{"compound": "gas-phase dissociative ionization e⁻ + GaH2(NMe2) → GaH(NMe2) + H⁺ + 2 e⁻", "method": "CCSD(T)//ωB97X-D3(BJ)", "remark": "not checked against measurements", "thermochemical threshold at 0 K [eV]": 17.11}
{"compound": "gas-phase reaction CHCCHCHCCH → CHCCHCCCH + H", "method": "RPBE//PBE0-D3(BJ)", "Δ_rH(298 K) [kJ/mol]": 383.2}
{"compound": "CH2C(C)C(C)CH2O(ads) → CH2C(C)C(C)CHO(ads) + H(ads) on the Ru(0001) surface", "method": "optB88-vdW//rev-vdW-DF2", "remark": "not checked against measurements", "Δ_rE for separately adsorbed species [eV]": -0.18}
{"compound": "non-crystalline In–Ga–Zn oxide with [In]:[Ga]:[Zn] = 3:1:1", "system": "O atom (bonded to 2 In and 1 Ga; 3.98 Å from the defect) at an O vacancy holding one H (charge -1; as H on metal; the missing O was bonded to 3 In and 1 Ga; nearest metals Ga at 1.4 Å, In at 2.0 Å, In at 2.5 Å, In at 3.6 Å and Ga at 3.9 Å)", "method": "r2SCAN", "remark": "such values missed their lab check; a learned potential made the glass; metals trap two of the electrons, and in HSE06 such forms are almost never as stable as charge +1", "NQCC C_Q for ¹⁷O [MHz]": -2.97, "quadrupolar asymmetry parameter η_Q": 0.67}
{"compound": "amorphous Al2O3 bearing 7.2 OH groups per square nanometer", "system": "N atom (bonded to H and 2 C, and to Al of the surface) of intact adsorbed HNEt2, adsorbed at a surface density of 0.90 × 10¹⁴ per cm²", "method": "r²SCAN ΔSCF on r²SCAN+rVV10 geometries", "remark": "one small patch, and a learned potential made the glass; the surface is metastable, as it has a lower form", "N 1s binding energy (referenced to the vacuum level of the adsorbate-free surface, calibrated to one measured line) [eV]": 405.64}
{"compound": "monoclinic P21/c ZrO2 co-doped with Gd (12.5%) and Ta (12.5%) on the cation sublattice", "system": "cell and ions relaxed to zero stress, single Zr24Gd4Ta4O64 SQS cell", "method": "PBEsol", "remark": "not checked against measurements; 4f levels left out", "computed band gap (counting any defect levels) [eV]": 3.4}
{"compound": "a free-standing (111) film of 5 cation layers cut from monoclinic (P21/c) ZrO2", "system": "with 3 H2O taken up on each face per 49 Å² cell", "method": "LDA on r²SCAN+rVV10 geometries", "remark": "not checked against measurements", "relative energy ΔE taking the bulk m-phase (P21/c) and isolated H2O at 0 K as zero [meV per cation]": -60.3}
{"compound": "the gas-phase ion-pair formation e⁻ + TiMeF3 → TiMeF2⁺ + F⁻ + e⁻", "method": "B2GP-PLYP-D3(BJ)//ωB97X-D3(BJ)", "remark": "not checked against measurements", "thermochemical threshold at 0 K [eV]": 11.03}
{"compound": "a-MoO3 surface (4.1 OH nm⁻²) representing the native oxide of molybdenum", "system": "reaction O-[C6H11]* + MoCl5 → O-MoCl4* + [C6H11]Cl at a full inhibitor layer of 3-hexyne (bound by hexyne + H* → C6H11*; 2.7 per nm²), less one molecule per cell,, surface cell area 1.46 nm²", "method": "HSE06-D3(BJ)//r²SCAN+rVV10", "remark": "not checked against measurements; one patch of a glass that a learned potential made", "E(separated products) − E(separated reactants) [eV]": 0.22}
{"compound": "dissociative ionization of gas-phase RuBr3 by electron impact to give RuBr2⁺ + Br + 2e⁻", "method": "ωB97M-V//ωB97X-D3(BJ)", "remark": "not checked against measurements; a ground state's spin is unsure", "thermochemical threshold at 0 K [eV]": 11.18}
{"compound": "beta-Si3N4", "system": "Pt_i, total magnetic moment 1 μB for q = -1 and 0 μB for q = -2", "method": "HSE06", "remark": "one charge is never the lowest (negative U); such barriers missed their lab check, and real ones can be far lower", "classical barrier for electron capture at charge state -1 (configuration-coordinate diagram) [eV]": 0.18, "activation barrier for capture of an electron at charge -1, Marcus model [eV]": 0.20}
{"compound": "TaGa3", "space_group": "I4/mmm", "system": "r2SCAN structure", "method": "PBEsol", "average carrier speed at the Fermi level [×10⁵ m/s]": 5.28}
{"compound": "gas-phase dissociation SiMe(CF3) → SiMe + CF3", "method": "ωB97M-V//ωB97X-D3(BJ)", "remark": "not checked against measurements", "energy required to break the bond at T = 0 K [eV]": 3.26}
{"compound": "AlN(10-10) with all outermost Al and N atoms singly capped by F and H respectively", "system": "etch step *AlF + HCl(g) → *AlF-Cl + H (on 1 N) (HCl splitting its H-Cl bond), cell area 0.93 nm²", "method": "r²SCAN+rVV10", "r(Al–Cl) (newly formed bond, product) [Å]": 2.11}
{"compound": "a free-standing (110) film of 5 cation layers cut from tetragonal (P42/nmc) HfO2", "system": "indexed on a 3.6 × 3.6 × 5.2 Å cell, bare, held to its symmetry", "method": "r²SCAN+rVV10", "remark": "not checked against measurements; keeps its phase only while its symmetry is held", "average surface M–O_2c bond length [Å]": 2.04, "average Bader charge of 2-fold coordinated surface O [e]": -1.27, "average surface M–O_4c bond length [Å]": 2.24, "average Bader charge of 4-fold coordinated surface O [e]": -1.34}
{"compound": "gaseous Fe(CO)4", "system": "name: tetracarbonyliron", "method": "B2GP-PLYP-D3(BJ)//ωB97X-D3(BJ)", "remark": "not checked against measurements; the double hybrid and the other functionals disagree; a ground state's spin is unsure; spin-contaminated", "vertical EA [eV]": 0.61}
{"compound": "Ga2O3 in the amorphous state", "system": "O atom (bonded to 3 Ga; to 4 Ga without the defect; 2.45 Å from the defect) at interstitial H (charge -1; as H on metal; nearest metals Ga at 1.6 Å, Ga at 1.7 Å, Ga at 2.5 Å, Ga at 2.6 Å and Ga at 3.2 Å)", "method": "r2SCAN", "remark": "such values missed their lab check; a learned potential made the glass; usually not the lowest form at this charge", "NQCC C_Q for ¹⁷O [MHz]": 4.41, "quadrupolar asymmetry parameter η_Q": 0.47}
{"compound": "NH2(ads) → NH(ads) + H(ads) on MoSi2(112) (tetragonal, Si termination, N precoverage 9.7 nm⁻²)", "system": "supercell area of 1.24 nm²", "method": "RPBE//rev-vdW-DF2", "remark": "not checked against measurements; the surface itself rearranges; the layer rearranges into a lower form than its reference; the layer has a lower arrangement that the search missed; may include a further rebuilding of the surface", "Δ_rE for separately adsorbed species [eV]": -0.25}
{"compound": "the reaction BI* → B* + I* on Cu(111)", "method": "rev-vdW-DF2", "remark": "this method missed its lab check", "activation energy from the adsorbed reactant [eV]": 0.67}
{"compound": "non-crystalline In–Ga–Zn oxide with [In]:[Ga]:[Zn] = 5:1:3", "system": "O atom (bonded to 2 In and 1 Zn; 3.91 Å from the defect) at interstitial H (charge -1; as H on metal; nearest metals In at 1.8 Å, Ga at 2.0 Å, Ga at 2.6 Å, Zn at 2.8 Å and In at 3.4 Å)", "method": "LAK on r²SCAN geometries", "remark": "such values missed their lab check; a learned potential made the glass; usually not the lowest form at this charge", "NQCC C_Q for ¹⁷O [MHz]": 3.44}
{"compound": "loss of H⁺ from gas-phase MoH(CO)5⁺ leaving neutral Mo(CO)5", "method": "ωB97M-V//ωB97X-D3(BJ)", "remark": "not checked against measurements", "dissociation energy at 0 K [eV]": 8.02}
{"compound": "clean AlAs(110)", "system": "reaction AsH3(g) → AsH2* + H* (dissociative adsorption; AsH2 goes to the Al atom and H to the As atom) at two bonded surface atoms (bare Al and bare As), 1.36 nm² cell", "method": "RPBE//r²SCAN+rVV10", "remark": "r2SCAN+rVV10 missed its lab check on barriers; a higher saddle may lie on the way", "transition-state energy relative to the adsorbed state [eV]": 1.01, "transition-state energy relative to the separated reactants [eV]": 0.78, "barrier for the reverse reaction [eV]": 0.51}
{"compound": "a 5-atom Cu cluster on Si(100)-(2×1), with one NH2 and one H on each dimer, and every NH2 on the same side of the row", "method": "r²SCAN+rVV10", "remark": "this method missed its lab check; reactions weren't searched for, so a lower one may exist", "energy of a surface-bond-breaking form relative to the ground-state intact form [eV]": -0.62}
{"compound": "amorphous SiO2 structure of typical density obtained via bond-switching moves", "system": "one Kr atom", "method": "transition-state theory on r²SCAN+rVV10", "remark": "this method missed its lab check on average over such films; the glass is a bond-switching model; uncertain by an order of magnitude or more; this model of silica is too open, and so too permeable", "dilute-gas permeability at 25 °C (log10 of the value in mol/(m s Pa), median of 5 cells)": -40.1, "dilute-gas permeability at 200 °C (log10 of the value in mol/(m s Pa), median of 5 cells)": -30.6, "dilute-gas permeability at 400 °C (log10 of the value in mol/(m s Pa), median of 5 cells)": -25.8, "dilute-gas permeability at 900 °C (log10 of the value in mol/(m s Pa), median of 5 cells)": -20.9}
{"compound": "amorphous HfOF2", "system": "reaction HfCl* + 3 F* → Hf vacancy + HfF3Cl(g) at a top Hf atom (originally bonded to 6 F), 1.39 nm² cell", "method": "rev-vdW-DF2//r²SCAN+rVV10", "remark": "not checked against measurements; one site of one small amorphous model", "energy to desorb the etch product [eV]": 2.19}
{"compound": "polar orthorhombic Hf0.5Zr0.5O2 with Ti substituting for 6.25% of the cations", "system": "(111) thin film, in-plane biaxial strain 0%, one Hf15Zr15Ti2O64 quasirandom supercell, homogeneous ferroelectric switching along the polar/spacer layer-exchange path", "method": "r2SCAN", "remark": "not checked against measurements; another path to the same state is lower", "polarization reversal barrier [meV per formula unit]": 49.8}
{"compound": "gaseous AuMe(CO)", "system": "name: carbonyl(methyl)gold", "method": "CCSD(T)//ωB97X-D3(BJ)", "remark": "not checked against measurements", "vertical ionization energy [eV]": 9.64, "adiabatic ionization potential [eV]": 9.34, "adiabatic EA [eV]": 0.10, "anion VDE [eV]": 0.73}
{"compound": "the gas-phase dissociative electron attachment e⁻ + GaMe3(PH3) → GaMe2(PH3)⁻ + CH3", "method": "ωB97M-V//ωB97X-D3(BJ)", "remark": "not checked against measurements", "thermochemical threshold at 0 K [eV]": 2.41}
{"compound": "substitutional chlorine impurity (Cl_O) in amorphous In-Ga-Zn-O of composition In:Ga:Zn = 2:1:1", "system": "charge +1, as a chloride ion, with Cl bonded to Zn at 2.48 Å, In at 2.54 Å, In at 2.58 Å, Zn at 2.70 Å", "method": "r2SCAN", "remark": "a learned potential made the glass", "harmonic wavenumber of the highest localised defect vibration (host immobilised) [cm⁻¹]": 268, "atoms-in-molecules (AIM) charge on that chlorine atom [e]": -0.64}
{"compound": "clean W(110) surface", "system": "reaction OctSH → C8H17S* + H* (OctSH = 1-octanethiol), surface cell area 1.48 nm²", "method": "RPBE//r²SCAN+rVV10", "remark": "not checked against measurements", "reaction energy from the separated reactants to the adsorbed products, with the surface annealed [eV]": -1.83}
{"compound": "amorphous WO3 with 4.1 OH per nm² (a model of tungsten's native oxide)", "system": "reaction O-H* + MoCl5 → O-MoCl4* + HCl at a full inhibitor layer of butylphosphonic acid (bound by BuPO3H2 + OH* → PC4H10O3* + H2O; 1.4 per nm²), 1.46 nm² cell, gas at 10 Pa", "method": "transition-state theory on rev-vdW-DF2//r²SCAN+rVV10", "remark": "not checked against measurements; from a constrained structure, not a true saddle; one patch of a glass that a learned potential made; the products lie above the transition state; the separated products may be too high; with estimated vibrations", "log10 of the net turnover frequency in s⁻¹ at 250 °C, neglecting competing reactions": -4.2, "log10 of the net turnover frequency in s⁻¹ at 400 °C, neglecting competing reactions": -2.9, "log10 of the net turnover frequency in s⁻¹ at 550 °C, neglecting competing reactions": -2.2}
{"compound": "CH3OH(ads) → CH2OH(ads) + H(ads) on Rh(111) at a CH2CHCH2 precoverage of 3.0 nm⁻²", "system": "supercell area of 1.01 nm²", "method": "rev-vdW-DF2", "length of the breaking C-H bond in the transition state [Å]": 1.45, "magnitude of the imaginary frequency at the transition state in the rigid-slab approximation [cm⁻¹]": 918, "q_ads(TS), net Bader charge [e]": -0.07, "ZPE correction to the forward barrier [eV]": -0.14}